Simulation summary

| Crystal | Symmetry | Case | Theory | Remark | Result |
|---|---|---|---|---|---|
| Sr2CaIr | No. 62 | neutral point defect Xe_i, 32-atom cell | DFT (PBEsol) | - | DOS within ~0.4 eV of E_F 0.556 states/eV per atom |
| Pd6Sb2P | No. 157 | neutral point defect Sb_Pd (12-fold site), 27-atom cell | r2SCAN+rVV10 | - | DOS within ~0.4 eV of E_F 0.403 states/eV per atom |
| VMoPt14 | No. 123 | neutral point defect v_Pt (site 4 of 5), 32-atom cell | HISS | - | DOS within ~0.4 eV of E_F 0.532 states/eV per atom; spin polarization near E_F 20.74 %; cell spin magnetic moment 0.984 μ_B; maximum site-projected spin moment 1.996 μ_B |
| VPdS2 | No. 187 | neutral point defect v_S, 36-atom cell | r2SCAN+rVV10 | - | DOS within ~0.4 eV of E_F 0.593 states/eV per atom |
| tungsten diarsenide (WAs2) | No. 12 | point defect Cr_W, 1 in 12 | DFT (PBEsol) | - | DOS within ~0.4 eV of E_F 0.420 states/eV per atom; spin polarization near E_F 0.08 %; cell spin magnetic moment 0.394 μ_B; maximum site-projected spin moment 0.398 μ_B |
| Ca3YPt4 | No. 139 | neutral point defect Y_Ca (8-fold site), 32-atom cell | r2SCAN meta-GGA | doubtful | DOS within ~0.4 eV of E_F 0.311 states/eV per atom |
| L12 Ni3Sn | No. 221 | - | HSE12 | - | DOS within ~0.4 eV of E_F 0.421 states/eV per atom |
| Ta5Pd2 | No. 139 | point defect Hf_Ta (next to 5 Pd and 9 Ta), 1 in 25 | HSE06 hybrid DFT | - | DOS within ~0.4 eV of E_F 0.679 states/eV per atom |